Calculated properties

compound	space group	system	method	work function φ [eV]
orthorhombic AgAuCa$_4$N$_2$	Amm2	(010) surface, slab thickness = 5.3 Å	r2SCAN	3.02
Zr2AsN	P4/mmm	(110) surface, 5.0 Å film	r2SCAN	3.76
rhombohedral O$_3$OsTl	R$\bar{3}$	(11$\bar{2}$0) surface, slab thickness = 10.7 Å	PBEsol	4.14
La2Rh2Ga	Cmce	(110) surface, 5.1 Å film	HSE06	3.12